First-principles data

Compound & Space group & System & Method & Result \\
\hline
cubic TiIrBi & F-43m, #216 & at 2 GPa & SevenNet-0 (machine-learned potential) & lowest zone-centre optic mode frequency (negative when imaginary) 130.1 cm-1 \\
tetragonal Sc₂O & I4₁/amd, #141 & - & r²SCAN+D3(BJ)-ATM & E_f -2.20 eV/atom \\